{"formula": "orthorhombic potassium oxide (KO)", "sg": "Cmce, #64", "case": "(110) slab, thickness t = 9.6 Å", "xc": "LDA", "remark": "doubtful: it includes the strain energy of another functional's geometry", "E_surf [J/m^2]": 0.5}
{"formula": "monoclinic calcium rhodium antimonide (Ca₂Rh₂Sb)", "sg": "C2/c, #15", "case": "(100) slab, thickness t = 14.4 Å", "xc": "PBEsol", "E_surf [J/m^2]": 1.2}
{"formula": "monoclinic titanium niobium silicide (TiNbSi₄)", "sg": "C2/m, #12", "case": "(110) slab, thickness t = 10.2 Å", "xc": "r2SCAN", "E_surf [J/m^2]": 1.8}
{"formula": "tetragonal scandium hafnium nitride (ScHfN₂)", "sg": "P4/mmm, #123", "case": "(110) slab, thickness t = 11.2 Å", "xc": "r²SCAN+D3(BJ)+SOC", "remark": "doubtful: it includes the strain energy of another functional's geometry", "E_surf [J/m^2]": 2.0}
{"formula": "monoclinic manganese titanium selenide (Mn₂TiSe₄)", "sg": "Cm, #8", "case": "(010) slab, thickness t = 5.2 Å", "xc": "HSE06", "remark": "doubtful: it includes the strain energy of another functional's geometry", "E_surf [J/m^2]": 0.4}
{"formula": "hexagonal intermetallic LaRuZn", "sg": "P-62m, #189", "case": "(10-10) slab, thickness t = 6.0 Å", "xc": "HSE06", "remark": "doubtful: it includes the strain energy of another functional's geometry", "E_surf [J/m^2]": 1.1}
{"formula": "Nb2Ru3Al", "sg": "P4/mmm", "case": "(110) surface, 6.6 Å film", "xc": "HSE06", "remark": "doubtful: it includes the strain energy of another functional's geometry", "E_surf [J/m^2]": 2.4}
{"formula": "tetragonal ordered Hg₀.₅Zn₀.₅Te", "sg": "I-42d, #122", "case": "(110) slab, thickness t = 11.1 Å", "xc": "HSE06", "E_surf [J/m^2]": 0.2}
{"formula": "NiSn2", "sg": "Pnma", "case": "(010) surface, 8.0 Å film", "xc": "OFR2", "remark": "doubtful: it includes the strain energy of another functional's geometry", "E_surf [J/m^2]": 0.9}
{"formula": "hexagonal aluminum boride (AlB₂)", "sg": "P6/mmm, #191", "case": "(10-11) slab, thickness t = 18.3 Å", "xc": "optB88-vdW", "remark": "doubtful: it includes the strain energy of another functional's geometry", "E_surf [J/m^2]": 1.6}
{"formula": "tetragonal intermetallic FeCuAl", "sg": "P4/nmm, #129", "case": "(100) slab, thickness t = 4.4 Å", "xc": "r²SCAN+SOC", "E_surf [J/m^2]": 2.1}
{"formula": "orthorhombic Rb₂SbF₅", "sg": "Cmcm, #63", "case": "(001) slab, thickness t = 13.6 Å", "xc": "r2SCAN", "E_surf [J/m^2]": 0.3}
{"formula": "orthorhombic intermetallic BaIr₂Sn₂", "sg": "Fddd, #70", "case": "(010) slab, thickness t = 8.6 Å", "xc": "HSE06", "remark": "doubtful: it includes the strain energy of another functional's geometry", "E_surf [J/m^2]": 1.0}
{"formula": "HfMoAs", "sg": "P-62m", "case": "(10-10) surface, 6.1 Å film", "xc": "WC", "remark": "doubtful: it includes the strain energy of another functional's geometry", "E_surf [J/m^2]": 2.3}
{"formula": "trigonal lithium barium indium chloride (LiBaInCl₆)", "sg": "P312, #149", "case": "(11-20) slab, thickness t = 6.6 Å", "xc": "HISS", "remark": "doubtful: it includes the strain energy of another functional's geometry", "E_surf [J/m^2]": 0.1}
{"formula": "monoclinic intermetallic SrAg₃Ga₂", "sg": "C2/m, #12", "case": "(110) slab, thickness t = 8.2 Å", "xc": "PET-MAD-S 1.6 (machine-learned potential)", "E_surf [J/m^2]": 0.9}
{"formula": "orthorhombic intermetallic Ba₂SrAg", "sg": "Pnma, #62", "case": "(100) slab, thickness t = 4.2 Å", "xc": "vdW-DF-cx", "remark": "doubtful: it includes the strain energy of another functional's geometry", "E_surf [J/m^2]": 0.8}
{"formula": "tetragonal titanium vanadium arsenide (TiVAs)", "sg": "P4/nmm, #129", "case": "(100) slab, thickness t = 7.1 Å", "xc": "PET-MAD-S 1.6 (machine-learned potential)", "E_surf [J/m^2]": 2.2}
{"formula": "Nb4W5", "sg": "I4/mmm", "case": "(100) surface, 4.8 Å film", "xc": "PET-OMat-S (machine-learned potential)", "E_surf [J/m^2]": 3.3}
{"formula": "hexagonal intermetallic CaAu₃Zn₃", "sg": "P6₃/m, #176", "case": "(11-20) slab, thickness t = 8.3 Å", "xc": "PBEsol", "E_surf [J/m^2]": 1.0}
{"formula": "tetragonal intermetallic Ca₂AuGa", "sg": "P4/mmm, #123", "case": "(110) slab, thickness t = 10.1 Å", "xc": "mBEEF", "remark": "doubtful: it includes the strain energy of another functional's geometry", "E_surf [J/m^2]": 0.6}
{"formula": "tetragonal Tl₂MnCl₂Br₄", "sg": "I4/mmm, #139", "case": "(101) slab, thickness t = 17.1 Å", "xc": "r2SCAN", "E_surf [J/m^2]": 0.1}
{"formula": "monoclinic intermetallic Ba₃Ag₄Sn₂", "sg": "C2/m, #12", "case": "(001) slab, thickness t = 9.3 Å", "xc": "LDA", "remark": "doubtful: it includes the strain energy of another functional's geometry", "E_surf [J/m^2]": 0.6}
{"formula": "scheelite-type ScVO₄", "case": "(101) slab, thickness t = 4.4 Å", "xc": "r2SCAN", "E_surf [J/m^2]": 0.6}